Computed values

DD-PBE0 on HSE06 geometries gives the Zr–N complex (Zr<sub>Hf</sub>–N<sub>i</sub>) in monoclinic hafnium(IV) oxide (P2<sub>1</sub>/c) (charge +2, spin 1/2, about C1 symmetry, nucleus: O with 1 N at 1.35 Å and 3 Hf at 2.21 to 2.43 Å, 1.35 Å from the atom with the most spin) an isotropic hyperfine parameter a for ¹⁷O of -16.0 MHz, an A<sub>dip</sub>(¹⁷O) (A∥ = A<sub>iso</sub> + 2A_dip) of -26.5 MHz, a C<sub>Q</sub>(¹⁷O) of -11.4 MHz and a spin density integrated over the atom's Voronoi cell of 0.139 electrons.
DD-PBE0 on HSE06 geometries gives Si on Hf's site next to interstitial H in HfSiO4 (I41/amd) (charge 0, spin 1/2, about C1 symmetry, nucleus: O with 1 Si at 1.61 Å and 1 Hf at 2.05 Å, 2.47 Å from the atom with the most spin) (remark: this charge is never the stable one) an isotropic hyperfine parameter a for ¹⁷O of -26.7 MHz, an A<sub>dip</sub>(¹⁷O) (A∥ = A<sub>iso</sub> + 2A_dip) of -6.20 MHz, a C<sub>Q</sub>(¹⁷O) of -3.27 MHz and a spin density integrated over the atom's Voronoi cell of 0.042 electrons.
DD-PBE0 on HSE06 geometries gives the Si–O complex (Si<sub>Hf</sub>–O<sub>i</sub>) in ordered Hf<sub>0.5</sub>Zr<sub>0.5</sub>O<sub>2</sub> (Pc) (polar orthorhombic phase, Hf and Zr in alternate (001) planes, charge -1, spin 1/2, about C1 symmetry, nucleus: O with 2 Zr at 2.03 to 2.18 Å and 1 Hf at 2.12 Å, 4.57 Å from the atom with the most spin) (remark: this charge is never the stable one) an isotropic hyperfine parameter a for ¹⁷O of -4.33 MHz, an A<sub>dip</sub>(¹⁷O) (A∥ = A<sub>iso</sub> + 2A_dip) of -3.30 MHz, a C<sub>Q</sub>(¹⁷O) of 1.55 MHz and a spin density integrated over the atom's Voronoi cell of 0.018 electrons.
HSE06 hybrid DFT predicts that Ag replacing Ga in β-gallium sesquioxide (charge +1, spin 1/2, on the Ga site with 6 O at a mean 2.00 Å, about C1 symmetry, nucleus: O with 3 Ga at 1.87 to 2.04 Å and 1 Ag at 2.22 Å, 4.36 Å from the atom with the most spin) has an isotropic hyperfine parameter a for ¹⁷O of -50.1 MHz, an A<sub>dip</sub>(¹⁷O) (A∥ = A<sub>iso</sub> + 2A_dip) of -28.9 MHz, a C<sub>Q</sub>(¹⁷O) of -1.91 MHz, a nuclear quadrupole coupling asymmetry η of 0.58, a spin density integrated over the atom's Voronoi cell of 0.170 electrons and a net s-electron spin within the atom's projector augmented-wave sphere of 0.007 electrons.